Tl2HgSe4 (space group I-4); DFT-HSE06; theoretical smallest direct gap 0.57 eV; theoretical band-gap energy (incl. SOC) 0.43 eV
Cu2InAlS4 (space group I-4); DFT-HSE06; theoretical smallest direct gap 2.10 eV; density 4.11 g/cc; decomposition energy (negative if stable) 3 meV/atom
Cs3RbBr4 (space group Im-3m); HSEsol; theoretical smallest direct gap 5.37 eV; density 4.46 g/cc; decomposition energy (negative if stable) 18 meV/atom
FrLiMg2Bi2 (space group P-3m1); DFT-HSE06; theoretical smallest direct gap 0.93 eV
Ba4SbI5 (space group Immm); r2SCAN+rVV10; theoretical smallest direct gap 1.09 eV
NaLa2AuO4 (space group C222); DFT-HSE06; theoretical smallest direct gap 1.93 eV
Bi2O3 (space group P-421c); DFT-HSE06; theoretical smallest direct gap 2.68 eV; vs expt.: band gap 2.58 eV (β, tetragonal)
Cs3AgTe (space group Cmc21); DFT-PBE; theoretical smallest direct gap 1.38 eV